Calculated properties

## rhombohedral Lu2SbBi (R-3m, No. 166)
DFT-PBEsol results
volumetric mass density: 10.14 g/cm^3
average nearest-neighbor distance ⟨dNN⟩: 3.020 Å
unit-cell parameter a: 4.286 Å
cell length c: 21.01 Å
average nearest-neighbor distance at the 6-coordinate Lu site: 3.031 Å